Computed values

At the HSE06 level, La-site Ba in A-La₂O₃ shows a Ba–O nearest-neighbour bond length for charge +2 of 2.50 Å, a displacement of Ba from the lattice site in charge state +2 of 0.21 Å, a Ba–O nearest-neighbour bond length for charge +1 of 2.52 Å, a displacement of Ba from the lattice site in charge state +1 of 0.21 Å, a Ba–O nearest-neighbour bond length for charge -1 of 2.54 Å and a displacement of Ba from the lattice site in charge state -1 of 0.09 Å. At the DD-RSH-CAM level, Bi-site Ba in Aurivillius-phase SrBi₂Ta₂O₉ in Cmc2₁ shows a Ba–O nearest-neighbour bond length for charge +3 of 2.60 Å, a displacement of Ba from the lattice site in charge state +3 of 0.93 Å, a Ba–O nearest-neighbour bond length for charge +2 of 2.67 Å, a displacement of Ba from the lattice site in charge state +2 of 0.90 Å, a Ba–O nearest-neighbour bond length for charge -1 of 2.62 Å and a displacement of Ba from the lattice site in charge state -1 of 0.60 Å. At the r2SCAN level, Si-site Ba in HfSiO₄ in I4₁/amd shows a Ba–O nearest-neighbour bond length for charge +3 of 2.37 Å, a displacement of Ba from the lattice site in charge state +3 of 0.89 Å, a Ba–O nearest-neighbour bond length for charge +2 of 2.32 Å, a displacement of Ba from the lattice site in charge state +2 of 0.81 Å, a Ba–O nearest-neighbour bond length for charge +1 of 2.24 Å and a displacement of Ba from the lattice site in charge state +1 of 0.79 Å.